An O atom (bonded to 3 Ga and 1 Zn; to 2 Ga and 1 Zn without the defect; 2.47 Å from the defect) at interstitial H (charge -1; as H on metal; nearest metals Ga at 1.7 Å, Zn at 1.9 Å, Zn at 2.6 Å, Ga at 3.1 Å and Ga at 3.3 Å) in In-Ga-Zn oxide (amorphous, 1:4:1 metal atomic ratio) was studied in HSE06 on r2SCAN geometries (remark: such values missed their lab check; a learned potential made the glass; usually not the lowest form at this charge), where its quadrupole coupling C_Q of ¹⁷O equals 3.28 MHz.
Within rev-vdW-DF2, the band of the torsion of OH bonded to Si (one mode per cell) at the reacting site after the step Hf-O-H* + TiCl4 → Hf-O-TiCl3* + HCl (earlier: HfCl4 binds at O-H and loses Cl as HCl, then H2O replaces the grafted group's Cl with OH, releasing HCl (three times)) on α-cristobalite SiO2(101) with 4.9 single silanols per nm² (1.6 nm² cell) (remark: not checked against measurements; the product may have lower forms; less sure, as it couples to atoms that were held) is found to have an infrared intensity (per cell, field normal to the surface) of 0.2 km/mol.
Within PBEsol on HSE06 geometries, a Zr–O defect pair (Zr(Hf)–Oᵢ) in hafnium(IV) oxide (Pca2₁) (charge +1, spin 1/2, about C1 symmetry, nucleus: Zr with 8 O at 2.05 to 2.30 Å, part of the defect, 2.2 Å from the atom with the most spin) (remark: this charge is never the stable one; the isotropic part is numerically unsure by about 3 MHz; the electron may be partly the host's own; the isotropic part lacks core polarization) is found to have an isotropic ⁹¹Zr hyperfine coupling a of 4.66 MHz.
the reaction HCOOH* → HCO* + OH* on Mo(110) precovered with 10.7 O per nm² (1.12 nm² cell) was studied in RPBE//rev-vdW-DF2 (remark: the layer has a lower arrangement that the search missed; the barrier may be far too high, as the path may not begin at the reactant's lowest pose; counts from the reactant's rearranged layer; the top may be too high, as its layer is in a higher form than the reactant's; any barrier to entering the layer is left out), where its energy of the transition state relative to the gas-phase reactant equals 0.54 eV.
adsorbed AlI₃ on Al-terminated Al₃Ti(110) carrying 15.0 pre-adsorbed F per nm² (supercell area of 1.4 nm²) was studied in rev-vdW-DF2 (remark: the surface itself rearranges; it may split as it lands; the layer has a lower arrangement that the search missed; may include a further rebuilding of the surface), where its net Bader charge on the adsorbate equals 0.08 e, its work function change on adsorption equals 1.32 eV and its highest harmonic wavenumber of the adsorbate equals 377 cm-1.
Within HSE06 on r2SCAN geometries, an O atom (bonded to 4 In; to 3 In without the defect; 3.81 Å from the defect) at interstitial H (charge -1; as a hydroxyl; nearest metals In at 2.6 Å, In at 2.7 Å, In at 2.9 Å, In at 3.2 Å and In at 3.2 Å) in In₂O₃ (amorphous) (remark: such values missed their lab check; a learned potential made the glass; metals trap two of the electrons, and in HSE06 such forms are almost never as stable as charge +1; includes a lasting rearrangement of the glass) is found to have a quadrupole coupling C_Q of ¹⁷O of 1.40 MHz.
A Ga–Ga defect pair (GaAl–GaAl) in α-aluminum(III) oxide (R3̄c) (q = -1, S = 1/2, approximately C1 symmetry) was studied in DD-PBE0 on HSE06 geometries (remark: this charge is never the stable one), where its net spin on all the Al atoms equals 0.03 electrons, its net spin on all the Ga atoms equals 0.45 electrons and its net spin on all the O atoms equals 0.53 electrons.
Within r2SCAN, an O atom (bonded to 3 In and 1 Zn; 3.77 Å from the defect) at an O vacancy (charge 0; the missing O was bonded to 3 In and 1 Zn; nearest metals In at 2.0 Å, In at 2.1 Å, In at 2.5 Å, Zn at 2.8 Å and In at 3.0 Å) in amorphous In-Zn oxide (In:Zn = 2:1) (remark: such values missed their lab check; a learned potential made the glass; it may ionize in a larger cell) is found to have a quadrupole coupling C_Q of ¹⁷O of 2.10 MHz and a field-gradient asymmetry η of 0.78.
Within r2SCAN, a Ga atom (bonded to 4 O; 3.83 Å from the defect) at an O vacancy holding one H (charge +1; as H on metal; the missing O was bonded to 2 In and 1 Ga; nearest metals Ga at 1.7 Å, In at 2.2 Å, In at 2.3 Å, Ga at 3.0 Å and Zn at 3.1 Å) in low-density a-InGaZnO₄ (ρ = 4.75 g/cm³) (remark: such values missed their lab check; a learned potential made the glass) is found to have a quadrupole coupling C_Q of ⁷¹Ga of 13.6 MHz and a field-gradient asymmetry η of 0.47.
Within r2SCAN ΔSCF on r2SCAN+rVV10 geometries, a surface Co atom (bonded to 9 Co, and to N of the adsorbate; 0.2 Å above the adsorbate-free surface's top heavy atom; one of 2 alike) beside intact adsorbed N2O on bare Co(0001) slab (1.19 nm⁻² coverage) (remark: its calibration, in a metal, may not carry over; at best metastable, as a reacted form is lower; about the mean of a spin-split line) is found to have a core-level Co 2p3/2 binding energy (from the Fermi level, calibrated to one measured line) of 778.35 eV.
Within r2SCAN+rVV10, α-In₂Se₃-type monolayer Ga₂Se₂Te (Se-Ga-Se-Ga-Te, bottom to top) (relaxed from polar initial positions, fourfold metal on the lower side, sixfold on the upper) (remark: not checked against measurements; another form is lower than the polar one) is found to have a thickness between its outer atomic planes of 6.41 Å, a height of the middle anion above the metals' mean of 0.381 Å, an out-of-plane 2D polarization (positive upward) of -6.95 pC/m and an electrostatic potential step (vacuum above minus below) of -0.785 V.
Within HSE06 on r2SCAN geometries, a Zn atom (bonded to 4 O; to 5 O without the defect; 2.85 Å from the defect) at an O vacancy (charge +2; the missing O was bonded to 4 Zn; nearest metals Zn at 2.0 Å, Zn at 2.2 Å, Zn at 2.6 Å, Zn at 2.9 Å and Zn at 3.3 Å) in gallium zinc oxide (amorphous, 1 Ga per 5 Zn) (remark: such values missed their lab check; a learned potential made the glass) is found to have a quadrupole coupling C_Q of ⁶⁷Zn of 12.1 MHz.